Calculated properties

[DFT-r2SCAN] Ti5Si3 [No. 193], niobium-on-silicon substitution: Nb magnetic moment = 0 μB, relaxation volume ΔV_rel = 7.5 Å³, d_min(Nb-Ti) = 2.61 Å, d_min(Nb-Si) = 2.81 Å